Computed values

monoclinic Nd2La2O5 [C2/m]; r²SCAN; lowest plasma energy ħω_p over all polarisations 0.96 eV; intermediate principal plasma energy normalized to the largest 0.90; fraction of incident solar radiation absorbed by a flat surface 61 %; visible light transmittance of a film 10 nm thick 79 %; plasmonic figure of merit −ε′/ε″ at 633 nm 0.00; power reflection coefficient at 633 nm 30 %